Compound; Symmetry; System; Method; Result
HfZrSe₂S₄; Pm; carriers: electrons; HSE06 hybrid DFT; "electron mass in HSE06, in the lightest direction 0.32 mₑ; electron mass in HSE06, in the heaviest direction 16.34 mₑ; assured density-of-states mass of the electrons in HSE06 1.48 mₑ; complexity factor of the electrons in HSE06 3.2; assured complexity factor of the electrons in HSE06 3.2; least vertical distance from the electrons' band to the next, near its edge, in HSE06 0.02 eV"
Mg2ZnAs2; Fdd2; carriers: both; HSE06 hybrid DFT; "electron mass in HSE06, in the lightest direction 0.25 mₑ; electron mass in HSE06, in the heaviest direction 0.44 mₑ; assured density-of-states mass of the electrons in HSE06 0.31 mₑ; complexity factor of the electrons in HSE06 1; assured complexity factor of the electrons in HSE06 1; least vertical distance from the electrons' band to the next, near its edge, in HSE06 0.90 eV"
Sr₆YAl(BO₃)₆; R-3; carriers: electrons; HSE06 hybrid DFT; "electron mass in HSE06, in the lightest direction 0.52 mₑ; electron mass in HSE06, in the heaviest direction 0.52 mₑ; density-of-states mass of the electrons in HSE06 0.51 mₑ; assured density-of-states mass of the electrons in HSE06 0.51 mₑ; complexity factor of the electrons in HSE06 1; assured complexity factor of the electrons in HSE06 1"
InO(NO₃); P-1; carriers: electrons; HSE06 hybrid DFT; "electron mass in HSE06, in the lightest direction 0.38 mₑ; electron mass in HSE06, in the heaviest direction 3.16 mₑ; density-of-states mass of the electrons in HSE06 0.76 mₑ; assured density-of-states mass of the electrons in HSE06 0.76 mₑ; complexity factor of the electrons in HSE06 1.4; assured complexity factor of the electrons in HSE06 1.4"
SrTa2O6; P4/mmm; carriers: electrons; HSE06 hybrid DFT; "electron mass in HSE06, in the lightest direction 0.30 mₑ; electron mass in HSE06, in the heaviest direction 6.73 mₑ; assured density-of-states mass of the electrons in HSE06 0.76 mₑ; complexity factor of the electrons in HSE06 2.2; assured complexity factor of the electrons in HSE06 2.2; least vertical distance from the electrons' band to the next, near its edge, in HSE06 0.08 eV"
Pb2CdS3; P-3m1; carriers: both; HSE06 hybrid DFT; "electron mass in HSE06, in the lightest direction 0.25 mₑ; electron mass in HSE06, in the heaviest direction 0.35 mₑ; assured density-of-states mass of the electrons in HSE06 0.24 mₑ; complexity factor of the electrons in HSE06 4.2; assured complexity factor of the electrons in HSE06 1; least vertical distance from the electrons' band to the next, near its edge, in HSE06 1.48 eV"
CoSbSe; P2₁3; carriers: both; HSE06 hybrid DFT; "electron mass in HSE06, in the lightest direction 1.83 mₑ; electron mass in HSE06, in the heaviest direction 1.83 mₑ; assured density-of-states mass of the electrons in HSE06 3.03 mₑ; complexity factor of the electrons in HSE06 2.1; assured complexity factor of the electrons in HSE06 2.1; least vertical distance from the electrons' band to the next, near its edge, in HSE06 0.00 eV"
Ag3Sn2Ge3P6; I-43m; carriers: electrons; HSE06 hybrid DFT; "electron mass in HSE06, in the lightest direction 0.25 mₑ; electron mass in HSE06, in the heaviest direction 0.25 mₑ; assured density-of-states mass of the electrons in HSE06 0.77 mₑ; complexity factor of the electrons in HSE06 5.5; assured complexity factor of the electrons in HSE06 5.5; least vertical distance from the electrons' band to the next, near its edge, in HSE06 0.18 eV"
TiSe₂S; P2₁/m; carriers: both; HSE06 hybrid DFT; "electron mass in HSE06, in the lightest direction 0.11 mₑ; electron mass in HSE06, in the heaviest direction 14.08 mₑ; assured density-of-states mass of the electrons in HSE06 1.37 mₑ; complexity factor of the electrons in HSE06 11.5; assured complexity factor of the electrons in HSE06 8.8; least vertical distance from the electrons' band to the next, near its edge, in HSE06 0.17 eV"
Sr₄Sb₂Se; I-42d; carriers: both; HSE06 hybrid DFT; "electron mass in HSE06, in the lightest direction 0.16 mₑ; electron mass in HSE06, in the heaviest direction 0.83 mₑ; density-of-states mass of the electrons in HSE06 0.39 mₑ; assured density-of-states mass of the electrons in HSE06 0.39 mₑ; complexity factor of the electrons in HSE06 1.1; assured complexity factor of the electrons in HSE06 1.1"
Zn3InPTe3; R3m; carriers: both; HSE06 hybrid DFT; "electron mass in HSE06, in the lightest direction 0.11 mₑ; electron mass in HSE06, in the heaviest direction 0.19 mₑ; density-of-states mass of the electrons in HSE06 0.12 mₑ; assured density-of-states mass of the electrons in HSE06 0.12 mₑ; complexity factor of the electrons in HSE06 0.9; assured complexity factor of the electrons in HSE06 0.9"
ZnGaO(BO₃); Pnma; carriers: electrons; HSE06 hybrid DFT; "electron mass in HSE06, in the lightest direction 0.34 mₑ; electron mass in HSE06, in the heaviest direction 0.40 mₑ; density-of-states mass of the electrons in HSE06 0.37 mₑ; assured density-of-states mass of the electrons in HSE06 0.37 mₑ; complexity factor of the electrons in HSE06 1; assured complexity factor of the electrons in HSE06 1"
AgPbF3; Pnma; carriers: both; HSE06 hybrid DFT; "electron mass in HSE06, in the lightest direction 0.61 mₑ; electron mass in HSE06, in the heaviest direction 0.87 mₑ; density-of-states mass of the electrons in HSE06 0.71 mₑ; assured density-of-states mass of the electrons in HSE06 0.71 mₑ; complexity factor of the electrons in HSE06 1; assured complexity factor of the electrons in HSE06 1"
In4Al2S9; P63cm; carriers: electrons; HSE06 hybrid DFT; "electron mass in HSE06, in the lightest direction 0.52 mₑ; electron mass in HSE06, in the heaviest direction 1.50 mₑ; assured density-of-states mass of the electrons in HSE06 1.74 mₑ; complexity factor of the electrons in HSE06 4.2; assured complexity factor of the electrons in HSE06 4.2; least vertical distance from the electrons' band to the next, near its edge, in HSE06 0.00 eV"
Ga₇AsN₈; Cm; carriers: electrons; HSE06 hybrid DFT; "electron mass in HSE06, in the lightest direction 0.24 mₑ; electron mass in HSE06, in the heaviest direction 15.71 mₑ; assured density-of-states mass of the electrons in HSE06 1.10 mₑ; complexity factor of the electrons in HSE06 2.7; assured complexity factor of the electrons in HSE06 2.7; least vertical distance from the electrons' band to the next, near its edge, in HSE06 0.14 eV"
SnICl; Pnma; carriers: electrons; HSE06 hybrid DFT; "electron mass in HSE06, in the lightest direction 0.26 mₑ; electron mass in HSE06, in the heaviest direction 2.39 mₑ; assured density-of-states mass of the electrons in HSE06 1.41 mₑ; complexity factor of the electrons in HSE06 4.4; assured complexity factor of the electrons in HSE06 4.4; least vertical distance from the electrons' band to the next, near its edge, in HSE06 0.00 eV"
Hf3OS5; P21/m; carriers: electrons; HSE06 hybrid DFT; "electron mass in HSE06, in the lightest direction 0.28 mₑ; electron mass in HSE06, in the heaviest direction 6.72 mₑ; assured density-of-states mass of the electrons in HSE06 1.81 mₑ; complexity factor of the electrons in HSE06 3.8; assured complexity factor of the electrons in HSE06 3.1; least vertical distance from the electrons' band to the next, near its edge, in HSE06 0.00 eV"
InGaF₆; Pn-3; carriers: electrons; HSE06 hybrid DFT; "electron mass in HSE06, in the lightest direction 0.51 mₑ; electron mass in HSE06, in the heaviest direction 0.51 mₑ; density-of-states mass of the electrons in HSE06 0.50 mₑ; assured density-of-states mass of the electrons in HSE06 0.50 mₑ; complexity factor of the electrons in HSE06 1; assured complexity factor of the electrons in HSE06 1"
MoSe2; P63mc; carriers: electrons; HSE06 hybrid DFT; "electron mass in HSE06, in the lightest direction 0.57 mₑ; electron mass in HSE06, in the heaviest direction 0.63 mₑ; assured density-of-states mass of the electrons in HSE06 1.89 mₑ; complexity factor of the electrons in HSE06 5.6; assured complexity factor of the electrons in HSE06 5.5; least vertical distance from the electrons' band to the next, near its edge, in HSE06 0.02 eV"
InSbS₃; Pnma; carriers: electrons; HSE06 hybrid DFT; "electron mass in HSE06, in the lightest direction 0.21 mₑ; electron mass in HSE06, in the heaviest direction 1.95 mₑ; assured density-of-states mass of the electrons in HSE06 0.99 mₑ; complexity factor of the electrons in HSE06 3; assured complexity factor of the electrons in HSE06 3; least vertical distance from the electrons' band to the next, near its edge, in HSE06 0.19 eV"
InGeSe₃; R-3; carriers: electrons; HSE06 hybrid DFT; "electron mass in HSE06, in the lightest direction 0.13 mₑ; electron mass in HSE06, in the heaviest direction 0.24 mₑ; assured density-of-states mass of the electrons in HSE06 0.15 mₑ; complexity factor of the electrons in HSE06 1; assured complexity factor of the electrons in HSE06 1; least vertical distance from the electrons' band to the next, near its edge, in HSE06 1.12 eV"
SrPbSe₂; I4₁/amd; carriers: both; HSE06 hybrid DFT; "electron mass in HSE06, in the lightest direction 0.19 mₑ; electron mass in HSE06, in the heaviest direction 11.8 mₑ; density-of-states mass of the electrons in HSE06 1.59 mₑ; assured density-of-states mass of the electrons in HSE06 1.59 mₑ; complexity factor of the electrons in HSE06 13.7; assured complexity factor of the electrons in HSE06 13.7"
Bi₂TiO₅; Pnma; carriers: electrons; HSE06 hybrid DFT; "electron mass in HSE06, in the lightest direction 0.55 mₑ; electron mass in HSE06, in the heaviest direction 1.76 mₑ; assured density-of-states mass of the electrons in HSE06 0.79 mₑ; complexity factor of the electrons in HSE06 1.1; assured complexity factor of the electrons in HSE06 1.1; least vertical distance from the electrons' band to the next, near its edge, in HSE06 0.00 eV"
TlGaO2; Ima2; carriers: electrons; HSE06 hybrid DFT; "electron mass in HSE06, in the lightest direction 0.40 mₑ; electron mass in HSE06, in the heaviest direction 0.58 mₑ; density-of-states mass of the electrons in HSE06 0.80 mₑ; assured density-of-states mass of the electrons in HSE06 0.80 mₑ; complexity factor of the electrons in HSE06 2.1; assured complexity factor of the electrons in HSE06 2.1"
Ba₃Mg₄Cd₂As₆; I4/mmm; carriers: both; HSE06 hybrid DFT; "electron mass in HSE06, in the lightest direction 0.24 mₑ; electron mass in HSE06, in the heaviest direction 14.9 mₑ; assured density-of-states mass of the electrons in HSE06 0.52 mₑ; complexity factor of the electrons in HSE06 1.8; assured complexity factor of the electrons in HSE06 1.8; least vertical distance from the electrons' band to the next, near its edge, in HSE06 0.10 eV"
Tl4CaO3; R-3m; carriers: both; HSE06 hybrid DFT; "electron mass in HSE06, in the lightest direction 0.20 mₑ; electron mass in HSE06, in the heaviest direction 24.77 mₑ; density-of-states mass of the electrons in HSE06 1.31 mₑ; assured density-of-states mass of the electrons in HSE06 1.31 mₑ; complexity factor of the electrons in HSE06 8.9; assured complexity factor of the electrons in HSE06 8.9"
Bi₂O₂(TeO₃); P1; carriers: electrons; HSE06 hybrid DFT; "electron mass in HSE06, in the lightest direction 0.56 mₑ; electron mass in HSE06, in the heaviest direction 2.45 mₑ; assured density-of-states mass of the electrons in HSE06 0.93 mₑ; complexity factor of the electrons in HSE06 1.1; assured complexity factor of the electrons in HSE06 1.1; least vertical distance from the electrons' band to the next, near its edge, in HSE06 0.47 eV"
antimony telluride iodide; C2/m; carriers: electrons; HSE06 hybrid DFT; "electron mass in HSE06, in the lightest direction 0.17 mₑ; electron mass in HSE06, in the heaviest direction 1.69 mₑ; assured density-of-states mass of the electrons in HSE06 0.57 mₑ; complexity factor of the electrons in HSE06 2.6; assured complexity factor of the electrons in HSE06 2.6; least vertical distance from the electrons' band to the next, near its edge, in HSE06 0.87 eV"
HgGaF₅; C2/c; carriers: electrons; HSE06 hybrid DFT; "electron mass in HSE06, in the lightest direction 0.44 mₑ; electron mass in HSE06, in the heaviest direction 0.51 mₑ; assured density-of-states mass of the electrons in HSE06 0.48 mₑ; complexity factor of the electrons in HSE06 1; assured complexity factor of the electrons in HSE06 1; least vertical distance from the electrons' band to the next, near its edge, in HSE06 2.45 eV"
CdIn₃AsSe₄; R3m; carriers: electrons; HSE06 hybrid DFT; "electron mass in HSE06, in the lightest direction 0.16 mₑ; electron mass in HSE06, in the heaviest direction 0.17 mₑ; assured density-of-states mass of the electrons in HSE06 0.16 mₑ; complexity factor of the electrons in HSE06 0.9; assured complexity factor of the electrons in HSE06 0.9; least vertical distance from the electrons' band to the next, near its edge, in HSE06 1.51 eV"
HfSeS₂; P2₁/m; carriers: electrons; HSE06 hybrid DFT; "electron mass in HSE06, in the lightest direction 0.14 mₑ; electron mass in HSE06, in the heaviest direction 3.93 mₑ; assured density-of-states mass of the electrons in HSE06 0.89 mₑ; complexity factor of the electrons in HSE06 4.4; assured complexity factor of the electrons in HSE06 4.3; least vertical distance from the electrons' band to the next, near its edge, in HSE06 0.21 eV"
PtGeIrAsS₂; Pc; carriers: electrons; HSE06 hybrid DFT; "electron mass in HSE06, in the lightest direction 0.35 mₑ; electron mass in HSE06, in the heaviest direction 0.84 mₑ; assured density-of-states mass of the electrons in HSE06 0.80 mₑ; complexity factor of the electrons in HSE06 2.1; assured complexity factor of the electrons in HSE06 2.1; least vertical distance from the electrons' band to the next, near its edge, in HSE06 0.06 eV"